compound  symmetry  system  method  remark  result
cubic perovskite SnCsBr3  -  uniaxial strain ∥ [110]: +1%  GGA-PBE  -  lowest zone-center optical phonon frequency (negative if imaginary) -39.93 cm-1
orthorhombic Ni5Pt4Fe2Mn  Pmm2  -  r²SCAN  doubtful: it includes the strain energy of another functional's geometry  formation energy from the elements -0.3 eV/atom
Sc2GeSb2Se7  P-3m1  -1.5% biaxial strain in the (0001) plane  rev-vdW-DF2  -  a 3.895 Å; c-axis lattice parameter 22.67 Å; theoretical density 5.344 g/cc; average nearest-neighbour interatomic distance 2.748 Å; shortest Sc–neighbor distance in the first coordination shell 2.615 Å; maximum first-shell bond length around scandium 2.863 Å
tetragonal As2Sr2CaCu2O8  I4/mmm  -  PBE+D3(BJ)  without LO-TO splitting  ω_max(Γ) 725 cm-1
tetragonal MoWO6  P4cc  uniaxial strain ∥ [001]: -1.5%  GGA-PBEsol  -  a 5.225 Å; c-axis lattice parameter 7.814 Å; theoretical density 5.850 g/cc; average nearest-neighbour interatomic distance 1.821 Å; shortest W–neighbor distance in the first coordination shell 1.773 Å; maximum first-shell bond length around tungsten 1.903 Å
trigonal MoTaN2  P-3m1  biaxially strained by +1.6% in the (10-10) plane  GGA-PBE  -  V/N 11 Å3/atom
LiRuSc2  Fm-3m  -  r²SCAN  -  formation energy from the elements -0.4 eV/atom
tetragonal PdCs2I6  I4/mmm  biaxially strained by -1% in the (001) plane  GGA-PBEsol  -  strain energy per atom 0.903 meV atom⁻¹; mean in-plane stress (negative in compression) -0.367 GPa